DFT results

## ScAlN2 (C2/m)
r²SCAN+rVV10 results
remark: doubtful: it includes the strain energy of another functional's geometry
formation energy per atom: -1.8 eV per atom

## SnSi11 (C2), on the lattice of GeSi11
r²SCAN+rVV10 results
hole effective mass (harmonic mean over directions): 0.217 m_0

## Ti$_3$HfO$_8$ (Cm), biaxially strained by +2.4% in the (010) plane, cell otherwise fixed
PBEsol results
average nearest-neighbour interatomic distance: 1.893 Å
minimum first-shell coordination distance d$_{min}$ of Hf: 1.995 Å
longest Hf bond length in the first coordination shell: 2.235 Å

## HfMoN2 (P-3m1), +0.75% uniaxial strain along [1-100]
r2SCAN results
remark: doubtful
mean carrier speed at the Fermi energy: 3.579 10⁵ m/s

## FePr$_2$S$_4$ (R$\bar{3}$m)
PBE results
unit-cell edge length a: 8.006 Å
lattice parameter c: 19.63 Å

## Cd4SSeTe2 (Pm), -1.2% biaxial strain in the (001) plane
HSE06 results
computed VBM–CBM gap: 0.7 eV

## Mo$_2$Ti (Fmmm), +2% uniaxial deformation along [010]
EAM (force field) results
total energy per atom referenced to zero strain: 5.109 meV atom⁻¹
uniaxial stress (tension positive): 5.063 GPa

## monoclinic ordered InGa0.5Al0.5O3 (Cm), +3% equibiaxial strain in (001)
PBE results
unit-cell edge length a: 13.12 Å
unit-cell edge length b: 3.318 Å
lattice parameter c: 6.017 Å
volumetric mass density: 5.518 g/cm3
average nearest-neighbour interatomic distance: 1.945 Å
minimum first-shell coordination distance d$_{min}$ of O: 1.841 Å